{"formula": "CdHgZn2Te4", "sg": "Pm", "case": "-1.2% biaxial strain in the (001) plane", "xc": "Stillinger-Weber (force field)", "average volume per atom [A^3/atom]": 30.5}
{"formula": "thiourea (CH4N2S)", "sg": "#62", "case": "P = 2 GPa", "xc": "DD-r²SCANH", "calculated bandgap energy [eV]": 5.68}
{"formula": "MgCd3Hg2Te6", "sg": "#5", "xc": "HSE06", "calculated smallest valence-to-conduction band gap at the same k-point [eV]": 1.237}
{"formula": "Nb2Au4Cd3", "sg": "#164", "xc": "PBEsol", "density of states within about 0.2 eV of the Fermi energy [states/eV per atom]": 0.600, "polycrystalline shear modulus in the Voigt-Reuss-Hill approximation [GPa]": 33.59, "polycrystalline Young's modulus (Hill) [GPa]": 93.47, "elastic modulus C11 [GPa]": 233.2, "elastic modulus C12 [GPa]": 122.3, "elastic modulus C13 [GPa]": 95.58}
{"formula": "Sn2S2SeTe", "sg": "#8", "xc": "r²SCAN+rVV10", "average volume per atom [A^3/atom]": 26.4}
{"formula": "Ca3Sc3Sn2TaO14", "sg": "#150", "case": "P = 3 GPa", "xc": "r2SCAN", "calculated bandgap energy [eV]": 3.60}
{"formula": "Al2NAs", "sg": "Pmma", "xc": "r2SCAN", "calculated smallest valence-to-conduction band gap at the same k-point [eV]": 0.396}
{"formula": "C20H12Cl2N4O4", "sg": "#9", "xc": "rVV10", "mean distance between the Cl site and its first-shell neighbors [Å]": 1.747}
{"formula": "C5H13N3O3", "sg": "P-1", "case": "+2% biaxial strain in the (001) plane", "xc": "rVV10", "calculated bandgap energy [eV]": 3.48}
{"formula": "Mg3Y4Fe2", "sg": "#10", "xc": "r2SCAN", "net spin moment [μB/atom]": 0.34}
{"formula": "KHfTe2", "sg": "#160", "xc": "PET-OMat-S (machine-learned potential)", "K_0 [GPa]": 33}
{"formula": "HfFe2Ge", "sg": "#225", "xc": "M06-SX", "average volume per atom [A^3/atom]": 13.0}